Formula & System & Functional & Remark & Stable charge across the gap of ZnO [e] \\
\hline
an O vacancy near the interface of amorphous Al2O3 on ZnO(11-20) & 3.1 Å into the amorphous Al2O3 from interface 1, at a site bonded to 4 Al & HISS & one site in one model; shallow levels aren't counted; a lower structure may be missing & 2 \\